DFT results

| Crystal | Symmetry | System | Method | Density of states within about 0.4 eV of the Fermi energy [states/eV per atom] |
|---|---|---|---|---|
| W3MoSi8 | Pmmm | Ge substituting for Si (next to 1 Mo, 5 Si and 4 W), 1 in 16 | RPBE | 0.142 |